First-principles data

elemental silicon (Si), single vacancy paired with a Li interstitial defect, charge +1, spin 1, about Cs symmetry, nucleus: Si with 4 Si at 2.36 to 2.38 Å, 6.86 Å from the atom with the most spin by PBEsol on HSE06 geometries -> net spin on the atom (in its Voronoi cell) 0.030 electrons